DFT results

single Na atom on free-standing graphene with a V_C monovacancy, 2% biaxial tensile strain by HSE06+rVV10 on r2SCAN+rVV10 geometries (remark: not checked against measurements; the saddle is unconfirmed; assumes that the spin changes freely) → barrier to cross the sheet from its landing position 5.07 eV
tetragonal (P42/nmc) Hf0.5Zr0.5O2 with Mg on 6.25% of the cation sites and compensating vacancies on 3.12% of the O sites, stress-free, one quasi-random Hf15Zr15Mg2O62 cell by HSE (remark: not checked against measurements; the tetragonal cell is distorted, and is tetragonal only on average) → computed band gap (counting any defect levels) 5.8 eV
Ti at the Σ9 (221)[1-10] symmetric tilt grain boundary in fcc Cu, one solute atom per 0.77 nm² by r²SCAN (remark: only its sign was checked against measurements) → change in ideal work of separation per segregant atom, Rice-Wang thermodynamic model, segregant remaining at its as-fractured site (negative if embrittling) 0.51 eV, work of separation with solute minus that without, per area (solute not moved to another surface site after cleavage) 0.11 J m-2
wurtzite AlN in P63mc, P on N's site by HSE → emission linewidth at 300 K for electron capture by the +1 charge state 0.58 eV
gaseous TaO2, name: tantalum dioxide by PBE0-D3(BJ)//ωB97X-D3(BJ) (remark: not checked against measurements) → first vertical ionization energy 8.81 eV, IE_ad 8.72 eV, EA_vert 2.06 eV, electron affinity (adiabatic) 2.06 eV, E(neutral) − E(anion) at the anion's equilibrium geometry 2.15 eV
+2 charged peroxide defect (self-trapped holes) in amorphous indium gallium zinc oxide (In:Ga:Zn = 4:1:1), on atoms within a few Å of an O site at the top of the valence band, originally bonded to Zn at 1.91 Å, Zn at 1.91 Å, In at 2.12 Å by HSE (remark: a learned potential made the glass; not checked against measurements, and a related check on crystals missed; one site in one model) → (+2/0) transition level below the conduction band 1.26 eV, (+2/0) transition level above the valence band 0.89 eV
polar orthorhombic (Pca21) Hf0.5Zr0.5O2 with Y on 6.25% of the cation sites and compensating vacancies on 1.56% of the O sites, (111) film at +2% biaxial strain, one quasi-random Hf15Zr15Y2O63 cell, uniform polarization reversal with oxygen crossing the cation planes, through Pbcm by r2SCAN+rVV10 → anion switching displacement relative to the cations (mean) 0.760 Å, effective charge of an anion over its travel -2.02 e
Ti-substituted Pca2₁ ZrO2, 3.12% of cation sites, stress-free, one quasi-random Zr31TiO64 cell by HSE (remark: not checked against measurements) → average ion-clamped dielectric constant ε_∞ 4.72
hydroxylated α-Al2O3(0001), with 15.3 bridging OH per nm², C atom (in C9H17N2Zr; bonded to 3 H and N; one of 4 alike) of the adsorbed product of the step O-H* + ZrCp(NMe2)3 → O-Zr(C5H5)(NMe2)2* + HNMe2, coverage 0.73 per nm² by HSE06 ΔSCF on r2SCAN+rVV10 geometries (remark: its lab check passed, but had no case like this; the product may have lower forms) → C 1s BE (vs. E_vac of the adsorbate-free surface, one-point calibration to experiment) 289.35 eV
gas-phase reaction MoMe5 → MoMe4 + Me by a collision-limit estimate on ωB97M(2)//PBE0-D3(BJ) (remark: not checked against measurements) → upper bound on log10(k∞/s⁻¹) at 200 °C 2.4, upper bound on log10(k∞/s⁻¹) at 300 °C 5.1, upper bound on log10(k∞/s⁻¹) at 400 °C 7.0
amorphous silicon oxyfluoride (SiOF) whose F atomic fraction is 7% (represented by Si36F8O68), reaction Si-F + HBr → Si-Br + HF of one molecule with one Si-F bond, at one 1.58 Å bond picked as typical, with the attacked Si bonded to F at 1.58, O at 1.60, O at 1.60 and O at 1.63 Å, and the leaving F to 1 Si, with the molecule beside it, before it reacts by r2SCAN+rVV10 (remark: the glass is a bond-switching model) → Bader atomic charge Q of the attacked silicon centre 3.27 e, Bader charge on the leaving F atom -0.85 e, atoms-in-molecules (AIM) net charge of the molecule's bromine -0.15 e, net atomic charge of the transferred H from Bader analysis 0.19 e
intermediate in the aqueous cleavage of the Si-C bond of Si(OH)2F-CH2SiH3 (a cluster model of SiC or SiCO) by OH⁻, 3 further explicit waters, etchant at 1 mol/L, associative path; at this point: adduct by B3LYP-D4/C-PCM → interatomic distance r(Si-C) for the bond to the departing group 1.885 Å
Si0.5Ge0.5(100)-(2×1):F (one F per dimer atom), etch step H(g) → H (on the site's neighbour Si), with the surface's Ge-Si parted (the first reaction of H• near the Si-Si back bond of (*GeF)(*Si)2SiF), at a site with one Si that starts bonded to Si at 2.35, Ge at 2.40, Ge at 2.40 and Ge at 2.40 Å, 1.22 nm² cell by r2SCAN+rVV10 (remark: this method missed its lab check on barriers; another bond may react more easily; no saddle was found; one random arrangement of the alloy; semilocal DFT tends to lower or remove radicals' barriers) → barrier height above the first point on the reaction path 0.00 eV
wurtzite GaN in P63mc, Ru on Ga's site, net spin 1 μB at charge +2 and 0 μB at charge +1 by r2SCAN + one-dimensional multiphonon theory with HSE06 coupling (remark: other routes probably dominate; such values missed their lab check badly, and real capture can be far faster) → hole trapping cross-section at 300 K, direct multiphonon mechanism, trap charge +1 before capture 2.3e-20 cm²
gas-phase dissociative electron attachment e⁻ + GaMe2(NCO) → GaMe(NCO) + CH3⁻ by r2SCAN-D4//ωB97X-D3(BJ) (remark: not checked against measurements) → thermochemical threshold at 0 K 3.08 eV
a-InGaZnO4 (cooling rate 270 K/ps), Ga atom (bonded to 4 O; 3.50 Å from the defect) at an O vacancy holding two H (charge +2; as one H on metal and a hydroxyl; the missing O was bonded to 2 In and 1 Ga; nearest metals Ga at 1.8 Å, In at 2.4 Å, Zn at 2.9 Å, In at 3.0 Å and In at 3.7 Å) by LAK on r2SCAN geometries (remark: such values missed their lab check; a learned potential made the glass) → quadrupole interaction constant C_Q of the ⁷¹Ga nucleus 22.1 MHz
clean (0001) surface of ruthenium, isopropoxodimethylaluminium adsorbed on a full inhibitor layer of butanethiol (bound by BuSH → C4H9S* + ½ H2; 5.7 per nm²), 1.57 nm² cell by rev-vdW-DF2//r2SCAN+rVV10 (remark: not checked against measurements) → energy of molecular adsorption, with negative values meaning bound -0.38 eV
HF-induced splitting of GeCl2(OH)-OGeH3 (GeO2 model cluster) at its Ge–O bond with H3O⁺ as co-reactant under aqueous conditions, 3 further explicit waters, etchant at 1 mol/L, its parts already together, associative path by ωB97M-V/SMD//B3LYP-D4 (remark: this method missed its lab check; the change with temperature is unreliable) → maximum Gibbs energy rise from the reactants or any minimum to a later transition state at 80 °C 51.2 kJ mol⁻¹, decadic logarithm of the Eyring–Polanyi rate per bond in s⁻¹ at 80 °C with the pre-formed etchant complex at 1 mol dm⁻³ 5.3
Si(111), with one H on each top Si atom, etch step (*Si)Si(OH)3 + HF(g) → *SiH + SiF(OH)3(g) (HF breaking the last Si-Si back bond; once the site has reacted with 2 H2O), 1.15 nm² cell by HSE06-D3(BJ)//r2SCAN+rVV10 (remark: r2SCAN+rVV10 missed its lab check on barriers) → reaction barrier with respect to the adsorbed reactant 1.83 eV, E_TS − E_separated reactants 1.32 eV, E_a,rev (from the adsorbed products) 3.39 eV
the aqueous cleavage of the Si-O bond of SiF2-O in the ring SiF2O(SiH2O) (a cluster model of strained SiO2) by acid hydrolysis with H3O⁺, 3 further explicit waters, etchant at 1 mol/L, associative path by r2SCAN-D4/SMD//B3LYP-D4 (remark: this method missed its lab check; rough, as its top isn't a saddle; probably too high, as the hydronium must stay beside the bond) → maximum Gibbs energy rise from the reactants or any minimum to a later transition state at 25 °C 34.0 kJ mol⁻¹, log10 of the pseudo-first-order Eyring rate constant per bond in s⁻¹ at 25 °C and 1 mol/L etchant 6.8
monoclinic Ga2Ni4La3 in C2/m, monoclinic, r2SCAN structure, axes b < c < a by HSE06 + Boltzmann transport with a constant mean free path (remark: the same calculation in r2SCAN missed its lab check) → orientationally averaged weak-field ordinary Hall coefficient at 295 K 2.26 ×10⁻¹⁰ m³/C
reaction TiF4* + Si* → TiF3* + SiF* on Si-terminated C49-TiSi2(021) (axes a < c < b) by harmonic transition-state theory on optB88-vdW//rev-vdW-DF2 (remark: the same calculation in rev-vdW-DF2 missed its lab check on barriers; DFT didn't follow the whole path) → log10 of the forward rate constant in s⁻¹ at 200 °C, per site at unit coverages 9.0, log10 of the forward rate constant in s⁻¹ at 300 °C, per site at unit coverages 9.4, log10 of the forward rate constant in s⁻¹ at 400 °C, per site at unit coverages 9.8
α-cristobalite SiO2(101) surface with 4.9 NH2 groups per nm², MoCl5 adsorbed, 1.63 nm² cell by HSE06-D3(BJ)//r2SCAN+rVV10 (remark: not checked against measurements; the slab has a lower form; the surface is metastable, as it has a lower form) → energy of molecular adsorption, with negative values meaning bound -1.70 eV
the reaction Al(CH3)3* → Al(CH3)2* + CH3* on Rh(111) precovered with 6.0 Cl per nm², 1.01 nm² cell by r2SCAN+rVV10//rev-vdW-DF2 (remark: the same calculation in rev-vdW-DF2 missed its lab check on clean surfaces' barriers; the layer rearranges into a higher form than its reference, and a lower one may exist; the slab's lower magnetic state isn't used) → activation energy (E_a) relative to the adsorbed reactant state 0.06 eV, transition-state energy referenced to the vapor-phase reactant -1.80 eV, ΔΔE_TS (covered − clean, each vs. gas phase) 0.84 eV